We ran DFT (PBE) on a nanosheet of SiSSe and found that its effective mass of electrons is 0.25 mₑ.

When a nanosheet of ordered In0.5Ga0.5S (space group #160) (number of layers: 3) is calculated with DFT-LDA, the effective mass of electrons is 0.21 mₑ.